First-principles data

| Crystal | Symmetry | Case | Theory | Remark | Result | experiment |
|---|---|---|---|---|---|---|
| ZrTiGe₂Si₂ | F222 | - | r2SCAN+rVV10+SOC | - | density of states within about 0.4 eV of the Fermi level 0.331 states/eV per atom | - |
| HfIr₃Co₂RhAs₄ | Amm2 | - | WC | - | density of states within about 0.4 eV of the Fermi level 0.617 states/eV per atom | - |
| Pt₄SSe₆Te | P3m1 | point defect As_Se (site 3 of 6), substituted fraction x = 1/24 | GFN1-xTB (tight binding) | - | density of states within about 0.4 eV of the Fermi level 0.351 states/eV per atom | - |
| WMoC | P21212 | P substituting for C (next to 2 Mo and 4 W), 25% P | r²SCAN | doubtful: the average over energy may be far from the value at the Fermi level itself, and can even change the other way | density of states within about 0.4 eV of the Fermi level 0.534 states/eV per atom | - |
| zirconium ruthenium phosphide | Pnma | - | GGA-PBEsol | - | density of states within about 0.4 eV of the Fermi level 0.551 states/eV per atom | - |
| Nb₂W₃C₂N₃ | P3m1 | - | GGA-PBEsol | - | density of states within about 0.4 eV of the Fermi level 0.289 states/eV per atom | - |
| CdSnSb2 | R3m | - | LDA | - | density of states within about 0.4 eV of the Fermi level 0.243 states/eV per atom | - |
| W₆C₅ | C2/m | - | GGA-PBE | - | density of states within about 0.4 eV of the Fermi level 0.339 states/eV per atom | - |
| BaMoO₃ | Cmmm | biaxially strained by +2% in the ordered crystal's own (110) plane | rev-vdW-DF2 | - | density of states within about 0.4 eV of the Fermi level 0.415 states/eV per atom | - |
| C49 hafnium digermanide | - | point defect Bi_Ge (6-fold site), doped with 12.5% bismuth | optB86b-vdW | - | density of states within about 0.4 eV of the Fermi level 0.376 states/eV per atom | - |
| Au3Cu3Sn2 | Amm2 | - | GGA-PBEsol | - | density of states within about 0.4 eV of the Fermi level 0.279 states/eV per atom | - |
| SrPtAs | P6₃/mmc | (112̄0) face, thickness t = 6.4 Å | LDA | - | density of states within about 0.4 eV of the Fermi level 0.884 states/eV per atom | - |
| fcc copper | - | - | GGA-PBE | - | density of states within about 0.4 eV of the Fermi level 0.334 states/eV per atom; shear modulus (Hill average) 51.38 GPa; Young's modulus (Hill average) 137.3 GPa; elastic constant C11 176.2 GPa; elastic constant C12 121.3 GPa; elastic constant C44 78.09 GPa | shear modulus = 48 GPa (bulk), Young's modulus = 117 GPa (bulk material), C11 = 168.4 GPa (fcc), C12 = 121.4 GPa (cubic, single crystal, 298 K), C44 = 75.3 GPa (fcc) |
| TiMnPd₂Sb₂ | R3m | neutral point defect V_Sb (site 2 of 2), periodic cell with 24 atoms | LDA | - | density of states within about 0.4 eV of the Fermi level 0.513 states/eV per atom; spin polarisation near the Fermi level 14.62 %; net spin moment of the cell 16.76 μB; largest spin moment on one atom 3.854 μB | - |
| WAs | P6₃mc | (101̄0) face, thickness t = 7.9 Å | LDA | doubtful | density of states within about 0.4 eV of the Fermi level 0.860 states/eV per atom | - |
| HfPtSe₃Te | - | point defect P_Te (next to 1 Hf and 2 Pt) in a sheet, doped with 25% phosphorus | r²SCAN | - | density of states within about 0.4 eV of the Fermi level 0.149 states/eV per atom | - |
| PbSiGe₂ | Cm | - | LDA | - | density of states within about 0.4 eV of the Fermi level 0.084 states/eV per atom | - |
| HfZr | P6̄m2 | point defect Mo_Hf, substituted fraction x = 1/18 | GGA-PBEsol | - | density of states within about 0.4 eV of the Fermi level 1.060 states/eV per atom | - |
| TaMoSe₄ | P6̄m2 | neutral point defect V_Se (next to 3 Ta), periodic cell with 24 atoms | rev-vdW-DF2 | - | density of states within about 0.4 eV of the Fermi level 0.230 states/eV per atom | - |
| Nb₃CN₂ | P6̄m2 | - | GGA-PBEsol | - | density of states within about 0.4 eV of the Fermi level 0.404 states/eV per atom | - |
| Pt₁₀GaAlP₂ | Pmmm | - | GGA-PBEsol | - | density of states within about 0.4 eV of the Fermi level 0.206 states/eV per atom | - |
| Nb4AsP3 | Cm | neutral Nb vacancy (site 2 of 4), 24-atom cell | GGA-PBE | - | density of states within about 0.4 eV of the Fermi level 0.522 states/eV per atom | - |
| NiFe | R3̄m | neutral point defect Fe_Ni, periodic cell with 32 atoms | GGA-PBEsol | - | density of states within about 0.4 eV of the Fermi level 1.099 states/eV per atom; spin polarisation near the Fermi level -34.04 %; net spin moment of the cell 51.59 μB; largest spin moment on one atom 2.510 μB | - |
| 1T-platinum diselenide | P3̄m1 | point defect Cl_Se, substituted fraction x = 1/18 | GGA-PBE | - | density of states within about 0.4 eV of the Fermi level 0.296 states/eV per atom | - |
| Ba3LaAs2 | C2/m | - | GGA-PBE | - | density of states within about 0.4 eV of the Fermi level 0.770 states/eV per atom | - |
| AgCu₂Al₃ | P2/m | neutral point defect V_Al (next to 4 Ag, 6 Al and 2 Cu), periodic cell with 36 atoms | GGA-PBEsol | - | density of states within about 0.4 eV of the Fermi level 0.318 states/eV per atom | - |
| W₄MoN₅ | P6̄m2 | neutral point defect V_Mo, periodic cell with 40 atoms | r²SCAN | - | density of states within about 0.4 eV of the Fermi level 0.437 states/eV per atom | - |
| TiHfSe₄ | P3̄m1 | - | rev-vdW-DF2 | - | density of states within about 0.4 eV of the Fermi level 0.245 states/eV per atom | - |
| CoNiSi₄ | Pmmn | point defect Ru_Co, substituted fraction x = 1/4 | GGA-PBE | - | density of states within about 0.4 eV of the Fermi level 0.239 states/eV per atom | - |
| ZrSi2-type hafnium disilicide | - | point defect Ge_Si (next to 4 Hf and 4 Si), doped with 12.5% germanium | LDA | - | density of states within about 0.4 eV of the Fermi level 0.256 states/eV per atom | - |
| HfMoSi₂C₄ | P3m1 | neutral point defect V_C (next to 1 Mo and 3 Si), periodic cell with 32 atoms | LAK | doubtful | density of states within about 0.4 eV of the Fermi level 0.171 states/eV per atom | - |
| TaVSn₂S₆TeSe | P3m1 | - | rVV10 | - | density of states within about 0.4 eV of the Fermi level 0.399 states/eV per atom; spin polarisation near the Fermi level 38.85 %; largest spin moment on one atom 1.153 μB | - |